At the harmonic transition-state theory on rev-vdW-DF2 level, the reaction Si2H6* + Cl* → SiH3SiH2* + HCl* on Si-terminated PtSi(011) (axes b < a < c) precovered with 6.3 Cl per nm² (1.58 nm² cell) (remark: this method missed its lab check on clean surfaces' barriers; the layer rearranges into a higher form than its reference, and a lower one may exist; the barrier may be too high, as the path starts above the reactants' lowest state; the surface itself rearranges) shows a log10(kf/s⁻¹) at 200 °C, per site at unit coverages of -4.2, a log10(kf/s⁻¹) at 300 °C, per site at unit coverages of -1.4 and a log10(kf/s⁻¹) at 400 °C, per site at unit coverages of 0.5.

According to harmonic transition-state theory on RPBE//rev-vdW-DF2, the reaction SiBrN(CH3)2* → SiN(CH3)2* + Br* on Si-terminated ZrSi2(021) (axes c < a < b) (remark: the barrier may be too low, as DFT didn't follow the whole path) has a decadic logarithm of the forward rate coefficient in s⁻¹ at 200 °C of 10.9, a decadic logarithm of the forward rate coefficient in s⁻¹ at 300 °C of 11.2, a decadic logarithm of the forward rate coefficient in s⁻¹ at 400 °C of 11.4 and a common logarithm of the rate constant of the back reaction in s⁻¹ per site, at 300 °C and unit coverages of 3.1.

At the harmonic transition-state theory on r²SCAN+rVV10//rev-vdW-DF2 level, the reaction Si2Cl6* → SiCl2SiCl3* + Cl* on Si-terminated C54-TiSi2(111) precovered with 3.7 N(CH3)2 per nm² (1.36 nm² cell) (remark: the same calculation in rev-vdW-DF2 missed its lab check on clean surfaces' barriers; the barrier may be too low, as DFT didn't follow the whole path; may be too fast, as any rise to the separated fragments isn't counted) shows a decadic logarithm of the forward rate coefficient in s⁻¹ at 200 °C of 2.0, a decadic logarithm of the forward rate coefficient in s⁻¹ at 300 °C of 4.0, a decadic logarithm of the forward rate coefficient in s⁻¹ at 400 °C of 5.4 and a log10 of the reactive sticking probability at 300 °C, assuming no blocking by the layer of -8.8.

According to harmonic transition-state theory on r²SCAN+rVV10//rev-vdW-DF2, the reaction Si3H8* + Cl* → SiH3SiH2SiH2* + HCl* on Si-terminated CoSi2(111) precovered with 9.0 Cl per nm² (1.12 nm² cell) (remark: the same calculation in rev-vdW-DF2 missed its lab check on clean surfaces' barriers; the surface itself rearranges; the layer rearranges into a higher form than its reference, and a lower one may exist; the barrier may be too high, as the path starts above the reactants' lowest state; may include a further rebuilding of the surface; a lower path may have been missed; only an estimate, as no saddle converged) has a log10(kf/s⁻¹) at 200 °C, per site at unit coverages of -17.5, a log10(kf/s⁻¹) at 300 °C, per site at unit coverages of -12.5, a log10(kf/s⁻¹) at 400 °C, per site at unit coverages of -9.0 and a common logarithm of the rate constant of the back reaction in s⁻¹ per site, at 300 °C and unit coverages of -8.8.

At the harmonic transition-state theory on r²SCAN+rVV10//rev-vdW-DF2 level, HCOOH* dissociation to CHOH* + O* on N(CH3)2/Mo(110) with 2.7 N(CH3)2 species/nm² (A = 1.12 nm²) (remark: the same calculation in rev-vdW-DF2 missed its lab check on clean surfaces' barriers; the barrier may be too high, as the path starts above the reactants' lowest state) shows a decadic logarithm of the forward rate coefficient in s⁻¹ at 200 °C of 9.1, a decadic logarithm of the forward rate coefficient in s⁻¹ at 300 °C of 9.9, a decadic logarithm of the forward rate coefficient in s⁻¹ at 400 °C of 10.5 and a common logarithm of the rate constant of the back reaction in s⁻¹ per site, at 300 °C and unit coverages of -3.3.

According to harmonic transition-state theory on r²SCAN+rVV10//rev-vdW-DF2, the surface reaction HCOOH(ads) → HCO(ads) + OH(ads) on CH2CHCH2-covered Rh(211) (2.8 CH2CHCH2 per nm²) (A = 1.07 nm²) (remark: the same calculation in rev-vdW-DF2 missed its lab check on clean surfaces' barriers; the layer rearranges into a higher form than its reference, and a lower one may exist; the slab's lower magnetic state isn't used) has a decadic logarithm of the forward rate coefficient in s⁻¹ at 200 °C of 6.8, a decadic logarithm of the forward rate coefficient in s⁻¹ at 300 °C of 7.7 and a decadic logarithm of the forward rate coefficient in s⁻¹ at 400 °C of 8.4.

According to harmonic transition-state theory on r²SCAN+rVV10//rev-vdW-DF2, the reaction Ru(C2H5)Cp(CO)2* + O* → Ru(cyclo[CCHCHCHCH])(C2H5)(CO)2* + OH* on Ru(10-15) precovered with 5.9 O per nm² (A = 1.69 nm²) (remark: the same calculation in rev-vdW-DF2 missed its lab check on clean surfaces' barriers; the layer rearranges into a higher form than its reference, and a lower one may exist; the barrier may be far too high, as the path may not begin at the reactant's lowest pose; the search may have missed a lower arrangement of the layer; may be too fast, as any rise to the separated fragments isn't counted) has a log10(kf/s⁻¹) at 200 °C, per site at unit coverages of -5.8, a log10(kf/s⁻¹) at 300 °C, per site at unit coverages of -2.3 and a log10(kf/s⁻¹) at 400 °C, per site at unit coverages of 0.2.

At the harmonic transition-state theory on rev-vdW-DF2 level, chlorine loss from adsorbed SiClN(CH3)2 (SiClN(CH3)2* → SiN(CH3)2* + Cl*) on the Ni/Si-terminated NiSi(010) slab with bulk axes b < a < c (remark: this method missed its lab check on barriers) shows a decadic logarithm of the forward rate coefficient in s⁻¹ at 200 °C of 5.6, a decadic logarithm of the forward rate coefficient in s⁻¹ at 300 °C of 6.9, a decadic logarithm of the forward rate coefficient in s⁻¹ at 400 °C of 7.8 and a common logarithm of the rate constant of the back reaction in s⁻¹ per site, at 300 °C and unit coverages of 7.2.